{"formula": "reaction Ru(cyclo[CCHCHCHCHCH])(tmm)* → Ru(tmm)* + cyclo[CCHCHCHCHCH]* on Ru(0001)", "case": "tmm: trimethylenemethane", "xc": "rev-vdW-DF2", "remark": "this method puts whole depositions too far uphill", "reaction energy for separately adsorbed reactants and products [eV]": 0.62}
{"formula": "Mo(110) with 3.6 F per nm² on its terrace", "case": "etch step *MoO + *F → MoOF(g) (the Mo is an adatom, and takes F from the terrace), 1.12 nm² cell", "xc": "r²SCAN+rVV10", "remark": "not checked against measurements", "E_rxn to the adsorbed product state [eV]": -0.21, "energy change to the adsorbed product in its lowest-energy binding mode found [eV]": -0.55}